Calculated properties

HSE06 run on Li2CaPuCl8 (space group P-1, No. 2) finished: theoretical smallest valence-to-conduction band separation at the same k-point = 2.61 eV
r2SCAN run on Bi2ReO6 (space group Aea2, No. 41) finished: number of electrons in occupied 6s states per Bi atom = 1.8, EF-referenced center of mass of the occupied Bi 6s partial DOS = -9.99 eV, number of electrons in occupied 6p states per Bi atom = 1.3, EF-referenced center of mass of the occupied Bi 6p partial DOS = -5.33 eV, number of electrons in occupied 5d states per Re atom = 4.1, EF-referenced center of mass of the occupied Re 5d partial DOS = -6.18 eV
r2SCAN run on Ti3NiIr2GaAl2 (space group Amm2, No. 38) finished: Im ε_inter at ħω = 0.5 eV = 5.5, Im ε_inter at ħω = 0.75 eV = 15, Im ε_inter at ħω = 1 eV = 39, Im ε_inter at ħω = 1.25 eV = 44, Im ε_inter at ħω = 1.5 eV = 37, Im ε_inter at ħω = 2 eV = 26
r2SCAN run on Ce6S5Cl (space group C2/m, No. 12) finished: saturation magnetic polarisation Js = 0.095 T, spin polarization at EF = 5 %
r2SCAN+rVV10 run on HgGeAsBr (space group P3m1, No. 156) finished: principal EFG component Vzz at the Ge site = 0.99 ×10²¹ V/m², germanium electric field gradient (EFG) asymmetry parameter = 0.00, Ge quadrupolar coupling constant CQ (absolute value) = 4.69 MHz, highest NQR transition frequency for Ge = 0.782 MHz, principal EFG component Vzz at the As site = -10.7 ×10²¹ V/m², arsenic electric field gradient (EFG) asymmetry parameter = 0.00
HSE06 run on TlYSnBr6 (space group P-31c) finished: theoretical smallest valence-to-conduction band separation at the same k-point = 3.84 eV, theoretical Eg^SOC = 3.53 eV, theoretical lowest direct bandgap including spin-orbit interaction = 3.61 eV
r2SCAN run on HfPdAu4 (space group C2/m) finished: second-order elastic constant C46 = -16.7 GPa
r2SCAN + spin-orbit coupling run on RbKAgBr3 (space group P21/m, No. 11) finished: spin-orbit-induced spin splitting in the valence band = 0.00 meV, coefficient α of the SOC-induced valence-band spin splitting = 0.00 eV Å, conduction-band spin splitting Δc = 0.00 meV, conduction-band spin-splitting coefficient α = 0.00 eV Å
r2SCAN run on Sc4MgAg5 (space group P4/mmm, No. 123) finished: principal EFG component Vzz at the Mg site = -0.40 ×10²¹ V/m², magnesium electric field gradient (EFG) asymmetry parameter = 0.00, Mg quadrupolar coupling constant CQ (absolute value) = 1.91 MHz, highest NQR transition frequency for Mg = 0.574 MHz
r2SCAN run on Tl2CeUO6 (space group Fm-3m) finished: mean Tl Bader volume = 25.5 Å3, mean Ce Bader volume = 15.6 Å3, mean U Bader volume = 13.9 Å3, mean O Bader volume = 14.0 Å3
r2SCAN+U run on Fe(SO4)2 (space group P1, No. 1) finished: me* (DOS) = 7.0 mₑ, Nc at room temperature = 4.6e+20 cm⁻³, separation between the lowest conduction band and the next one of the same spin = 0.02 eV, energy separation to the opposite-spin conduction band minimum = 1.87 eV, effective mass (holes) = 11 mₑ, hole density-of-states effective mass = 5.9 mₑ
r2SCAN+rVV10 run on C5H13ClN2O2 (space group P21) finished: second-order elastic constant C44 = 11.2 GPa, second-order elastic constant C55 = 7.1 GPa, second-order elastic constant C66 = 10.4 GPa, second-order elastic constant C15 = -1.9 GPa, second-order elastic constant C25 = 1.5 GPa, second-order elastic constant C35 = -1.7 GPa
r2SCAN run on SrLaAg2 (space group Fm-3m, No. 225) finished: Im ε_inter at ħω = 0.5 eV = 84, Im ε_inter at ħω = 0.75 eV = 35, Im ε_inter at ħω = 1 eV = 15, Im ε_inter at ħω = 1.25 eV = 10, Im ε_inter at ħω = 1.5 eV = 7.1, Im ε_inter at ħω = 2 eV = 11
r2SCAN run on BaRh3In2 (space group P6/mmm, No. 191) finished: ωp = 4.75 eV, RMS Fermi velocity = 5.79 ×10⁵ m/s, ρ0λ product = 14.6 ×10⁻¹⁶ Ω m², ωp,min = 3.14 eV, largest principal value of ωp = 6.93 eV, ρλ along the most favorable axis = 7.80 ×10⁻¹⁶ Ω m²
r2SCAN run on Na4ZnPd3O8 (space group C2/m) finished: mean Na Bader volume = 7.9 Å3, mean Zn Bader volume = 10.5 Å3, mean Pd Bader volume = 12.7 Å3, mean O Bader volume = 12.8 Å3
r2SCAN run on La3Ag (space group P4/mmm, No. 123) finished: ωp = 4.27 eV, RMS Fermi velocity = 4.11 ×10⁵ m/s, ρ0λ product = 11.8 ×10⁻¹⁶ Ω m², ωp,min = 4.12 eV, largest principal value of ωp = 4.35 eV, ρλ along the most favorable axis = 11.3 ×10⁻¹⁶ Ω m²
r2SCAN shifted to the HSE06 gap run on scheelite-type BaMoO4 (space group I41/a) finished: index of refraction at 589 nm for light polarized perpendicular to the c-axis = 1.99, index of refraction for c-polarized light (589 nm) = 1.96
r2SCAN+rVV10 run on Rb2MgAt4 (space group I4/mmm, No. 139) finished: average volume per atom = 46.5 Å^3/atom
r2SCAN+rVV10 run on SbAsF8 (space group P21/m, No. 11) finished: energy separation ΔE to the next valence band = 0.00 eV
HSE06 run on Ba2BiAs (space group Cmcm, No. 63) finished: theoretical band-gap energy = 0.00 eV
r2SCAN run on Sc8C2O (space group C2/m, No. 12) finished: maximum ρλ over the transport axes = 225 ×10⁻¹⁶ Ω m²
r2SCAN+rVV10 run on BaMnC (space group P4/nmm, No. 129) finished: Im ε_inter at ħω = 3 eV = 5.8, Im ε_inter at ħω = 5 eV = 6.9
r2SCAN run on La3Co7Al2 (space group R-3m) finished: principal EFG component Vzz at the Al site = -2.12 ×10²¹ V/m², aluminum electric field gradient (EFG) asymmetry parameter = 0.00, Al quadrupolar coupling constant CQ (absolute value) = 7.50 MHz, highest NQR transition frequency for Al = 2.25 MHz
r2SCAN+U run on Rb3Cu2F7 (space group I4/mmm, No. 139) finished: magnetic moment = 0.00 μB per atom
r2SCAN run on Au6ZnBi (space group P4/mmm, No. 123) finished: CIELAB lightness = 86, a* (CIELAB colour) = 3, b* coordinate in CIELAB colour space = 5, colour coordinate C* (CIELAB) = 5
r2SCAN+rVV10 run on KPdInCl6 (space group P312, No. 149) finished: formation energy per atom = -1.38 eV atom⁻¹
r2SCAN run on RuPtCuSi (space group F-43m, No. 216) finished: number of electrons in occupied 3p states per Si atom = 2.8, EF-referenced center of mass of the occupied Si 3p partial DOS = -5.21 eV
r2SCAN run on Sr3Mg2Al4 (space group C2/m) finished: maximum ρλ over the transport axes = 46.5 ×10⁻¹⁶ Ω m²
r2SCAN run on Hf3Co2Cu (space group P4/mmm, No. 123) finished: second-order elastic constant C11 = 232 GPa, second-order elastic constant C12 = 90.7 GPa, second-order elastic constant C13 = 107 GPa, second-order elastic constant C33 = 230 GPa, second-order elastic constant C44 = 77.7 GPa, second-order elastic constant C66 = 76.0 GPa
r2SCAN+U run on RaY2NiO5 (space group Immm, No. 71) finished: number of electrons in occupied 4d states per Y atom = 1.3, barycentre of the filled part of the Y 4d band referenced to the valence band edge Ev = -2.94 eV, number of electrons in occupied 3d states per Ni atom = 8.2, barycentre of the filled part of the Ni 3d band referenced to the valence band edge Ev = -2.93 eV, number of electrons in occupied 2p states per O atom = 5.1, barycentre of the filled part of the O 2p band referenced to the valence band edge Ev = -2.32 eV
r2SCAN run on NbVSi2As2 (space group P4mm, No. 99) finished: ε′(633 nm) = 20, imaginary part of the dielectric constant at a wavelength of 633 nm = 19
r2SCAN+rVV10 run on laitakarite (Bi4Se2S) finished: reflectivity at 450 nm = 55 %, reflectivity at 550 nm = 48 %, reflectivity at 633 nm = 46 %, reflectivity at 650 nm = 45 %